Compound  Symmetry  System  Functional  Remark  HSE06-calculated hole mass mh along the highest-mass direction [m_0]
GeS2 (germanium disulfide)  P42/nmc, tetragonal  -  HSE  or more  50
B2Be2F4H3N3  P3, trigonal  carriers: holes  HSE  or more  50
AsCdGaS  Pmm2, orthorhombic  carriers: holes  HSE  or more  50
Hg3O6V2  C2/m, monoclinic  carriers: holes  HSE  or more  50